Computed values

Crystal, System, Theory, Remark, XPS chemical shift of Hf 4f7/2 from the substrate component [eV]
"aminated monoclinic HfO2(001), with 3.8 bridging NH2 and 3.8 bridging OH per nm²", "surface Hf atom (bonded to 5 O and N, and to O of the adsorbate; 1.2 Å below the adsorbate-free surface's top heavy atom) beside intact adsorbed acetylacetone (enol), coverage 0.95 per nm²", PBEsol ΔSCF on r2SCAN+rVV10 geometries, "its lab check passed, but had no case like this; the surface is metastable, as it has a lower form; at best metastable, as a reacted form is lower; less sure for a transition metal in a compound", -0.03